Compound	Space group	Case	Functional	Remark	Result
(-111) face of β-ZrF₄	-	reaction Zr* + F* + SiCl4(g) → ZrCl* + SiFCl3(g) at a top Zr atom (originally bonded to 6 F), A = 1.80 nm² per surface cell	ωB97M-V//r2SCAN+rVV10	not checked against measurements	ligand uptake energy (negative = exothermic) -0.23 eV
D022 HfAl₃	I4/mmm	r²SCAN geometry	DFT (PBEsol)	-	G/A (ballistic) across (001) 0.471 ×10¹⁵ S/m²; G/A (ballistic) across (100) 0.520 ×10¹⁵ S/m²; G/A (ballistic) across (110) 0.462 ×10¹⁵ S/m²; G/A (ballistic) across (101) 0.515 ×10¹⁵ S/m²; G/A (ballistic) across (111) 0.471 ×10¹⁵ S/m²
Mo + Te system (two neutral atoms in free space)	-	lowest electronic state found, interaction energy divided by the bare nuclear Coulomb repulsion	scalar-relativistic r2SCAN	not checked against measurements	screening function of the repulsive pair potential at 1.4 Å 0.00232; screening function of the repulsive pair potential at 1.5 Å 0.00166; screening function of the repulsive pair potential at 1.6 Å 0.00112; screening function of the repulsive pair potential at 1.8 Å 0.000444; screening function of the repulsive pair potential at 2 Å 7.45e-05; screening function of the repulsive pair potential at 2.2 Å -0.000109
amorphous In-Ga-Zn oxide (In:Ga:Zn = 3:1:2)	-	Zn atom (neighbours O at 1.97, 1.99, 2.08 and 2.18 Å; H at 1.78 Å; nearest metal Zn at 2.82 Å; 1.78 Å from the defect) at interstitial H (charge -1; as H on metal; nearest metals Zn at 1.8 Å, In at 1.8 Å, Ga at 2.3 Å, Zn at 2.6 Å and In at 3.5 Å)	r2SCAN meta-GGA	such values missed their lab check; a learned potential made the glass; usually not the lowest form at this charge; the sign means little, as η is near 1	C_Q (e²qQ/h) of ⁶⁷Zn 12.0 MHz; EFG tensor asymmetry 0.88
polar Pca2₁ phase of Hf₀.₅Zr₀.₅O₂ with 6.25 cat.% Ti	-	(111) film, +2% biaxial strain, one Hf₁₅Zr₁₅Ti₂O₆₄ SQS, lowest-barrier unconstrained switching path found, 32 f.u.	r2SCAN meta-GGA	not checked against measurements	ferroelectric switching energy barrier 32.8 meV per formula unit
O-deficient, Al-doped monoclinic HfO₂ (P21/c), 12.5% of cation sites holding Al and 3.12% of O sites empty for charge neutrality	-	lattice-matched to the polar phase's (111) plane under +2% biaxial strain, own minimum-energy orientation, cation disorder from a single Hf₂₈Al₄O₆₂ SQS	r2SCAN+rVV10	the monoclinic phase is strongly distorted	unit-cell volume per cation site 35.06 Å³; average in-plane stress (positive = tensile, negative = compressive) 5.2 GPa
gaseous InH(OH)	-	name: hydrido(hydroxo)indium	ωB97M-V//ωB97X-D3(BJ)	-	indium 5p content of the orbital containing the added electron in the relaxed negative ion 41 %; indium 5s content of the orbital containing the added electron in the relaxed negative ion 31 %; hydrogen 1s content of the orbital containing the added electron in the relaxed negative ion 21 %; r_rms of the extra electron's orbital in the relaxed anion 2.1 Å
amorphous multicomponent oxide with In, Ga and Zn cations in a mole ratio of 2:1:2	-	In atom (bonded to 6 O; 3.31 Å from the defect) at an O vacancy holding two H (charge 0; as two H on metals; the missing O was bonded to 2 In, 1 Ga and 1 Zn; nearest metals Zn at 1.9 Å, In at 2.2 Å, Ga at 2.3 Å, In at 2.6 Å and Zn at 3.1 Å)	LAK on r2SCAN geometries	such values missed their lab check, which had only other elements; a learned potential made the glass; includes a lasting rearrangement of the glass	nuclear quadrupole interaction constant C_Q(¹¹⁵In) -137 MHz
β-trisilicon tetranitride	P6₃/m	Ti interstitial (Tiᵢ), spin state with total moment 2 μB for defect charge 0 and 1 μB for defect charge -1, metastable form of the defect at charge -1	HISS	one charge is never the lowest (negative U)	total mass-weighted distortion ΔQ (0/-1) 1.26 amu^½ Å; maximum atomic displacement between charge states 0 and -1 0.08 Å
gas-phase reaction Ge(NEt2)4 + HF → GeF(NEt2)3 + HNEt2	-	-	PBE0-D3(BJ)	-	magnitude of the imaginary vibrational frequency at the first-order saddle point 143 cm⁻¹; internuclear distance of the partially broken F-H bond in the activated complex 1.441 Å; internuclear distance of the partially broken Ge-N bond in the activated complex 2.017 Å; interatomic distance between nitrogen and hydrogen in the transition state, for the bond that forms 1.070 Å; interatomic distance between germanium and fluorine in the transition state, for the bond that forms 2.334 Å
amorphous In-Zn oxide (In:Zn = 1:1)	-	Zn atom (bonded to 5 O; to 4 O without the defect; 2.64 Å from the defect) at interstitial H (charge +1; as a hydroxyl; nearest metals Zn at 2.5 Å, In at 2.6 Å, In at 2.6 Å, Zn at 2.6 Å and Zn at 2.9 Å)	r2SCAN meta-GGA	such values missed their lab check; a learned potential made the glass; includes a lasting rearrangement of the glass	C_Q (e²qQ/h) of ⁶⁷Zn 14.6 MHz; EFG tensor asymmetry 0.23
elemental silicon-I	-	defect pair of the H interstitial and a lattice vacancy (Hᵢ–V_Si), charge 0, spin 1/2, about Cs symmetry, nucleus: Si with 3 Si at 2.35 to 2.49 Å, 3.72 Å from the atom with the most spin, mean of 2 alike	DD-PBE0 on HSE06 geometries	-	spin-up minus spin-down electron count in the atom's Voronoi cell 0.024 electrons